monoclinic Sn₂OS₃ [P2/m, no. 10] by r2SCAN+rVV10 → volume 20.2 Å³/atom
orthorhombic MnCo [Imma, no. 74] by r²SCAN → volume 12.4 Å³/atom
KVTe2 [Cmcm] by r²SCAN → volume 29.7 Å³/atom
hexagonal KGd₄H₃Br₈ [P6̄m2, no. 187] by r²SCAN → volume 28.6 Å³/atom
tetragonal FeP₃N₆ [P4₃2₁2, no. 96] by r2SCAN+rVV10 → volume 10.9 Å³/atom
monoclinic Fe₂CuAuP₂ [Pm, no. 6] by r2SCAN+rVV10 → volume 12.8 Å³/atom
RhSCl [P63mc] by r²SCAN → volume 20.5 Å³/atom
Li2CoNi6Ga3 [I4/mmm] by r²SCAN → volume 11.3 Å³/atom
monoclinic ThAu₂P₂ [C2/m, no. 12] by r²SCAN → volume 20.7 Å³/atom
monoclinic VSi [P2₁/m, no. 11] by r²SCAN → volume 13.4 Å³/atom
monoclinic CoAl₂Si [P2₁/c, no. 14] by r²SCAN → volume 13.5 Å³/atom
SrLaMnSbO6 [Pc] by r2SCAN+U → volume 13.3 Å³/atom